compound & symmetry & case & theory & remark & result \\
\hline
KMg$_4$P$_3$ & R$\bar{3}$m & - & DFT-PBEsol & - & static dielectric constant 12.8 \\
AsGaIn$_3$Sb$_3$ & R3m & - & HISS & - & calculated E$_g$ 0.27 eV \\
La$_2$NSn & R$\bar{3}$m & in the unit cell of Y$_2$SnN & r2SCAN+D3(BJ) & - & density of states N(E) averaged over approximately E$_F$ ± 0.2 eV 0.497 states/eV per atom; average Fermi velocity 4.242 10⁵ m/s \\
F$_6$NO$_2$Ru & Cmmm & 6 GPa & optPBE-vdW & - & volume 11.4 Å³ per atom \\
MgTe$_4$Y$_2$ & R$\bar{3}$m & in the unit cell of MgBi$_2$Te$_4$ & rVV10 & without LO-TO splitting & maximum zone-center phonon frequency (no LO-TO splitting) 217 1/cm \\
ILiPbSe & R3m & - & DFT-PBEsol & - & Θ$_D$ (elastic) 171.3 K \\
CuNa$_5$Sb$_2$ & R$\bar{3}$m & - & DFT-r2SCAN & - & harmonic mean of the directional hole effective masses 0.492 mₑ \\
Al$_2$AuCuSe$_4$ & I$\bar{4}$ & - & r2SCAN+D3(BJ) & - & harmonic mean of the directional hole effective masses 0.468 mₑ \\